First-principles data

At the HSE06 (relaxed in HSE06) level, O at an interstitial site in a-InGaZnO$_{4}$ (at a site where it rests at charge 0 as a peroxide ion, with O bonded to Zn at 1.97 Å, Zn at 2.02 Å, In at 2.52 Å, and O bonded to Ga at 1.92 Å, In at 2.23 Å) (remark: a learned potential made the glass; not checked against measurements, and a related check on crystals missed; one site in one model; a lower form of another sort isn't counted) shows an effective electron–electron correlation energy U of -0.99 eV.

According to HSE, C interstitial near SiO$_{2}$ on polar-face 4H-SiC (1.0 Å into the amorphous SiO2 from interface 1, the Si face, (0001), of 4H-SiC against SiO2, bonded to 1 H + 1 O + 1 Si at charge +2, bonded to 1 O + 3 Si at charge -2) (remark: one site in one model; includes a wider rearrangement of the stack; the defect moves or rebonds away from this site; this method missed its lab check) has an effective correlation energy U for defect charge q = 0 of 4.37 eV and an effective correlation energy U for defect charge q = -1 of -0.47 eV.